DFT (r2SCAN) predicts that PdY6Se3S2 (C2/m) has a DOS-weighted average of E − EF over occupied S 3p states of -5.49 eV.
DFT (r2SCAN) predicts that Au3Pd2Y (Imm2) (remark: metallic, and in good metals electrons carry most of the heat) has a ratio of bulk to shear moduli (K/G) of 2.98, a longitudinal sound velocity of 3.89 km s⁻¹, a shear sound velocity of 1.88 km s⁻¹, a Debye velocity of 2.11 km s⁻¹, a Debye temperature of 238 K and a minimum lattice contribution to the thermal conductivity of 0.61 W/(m·K).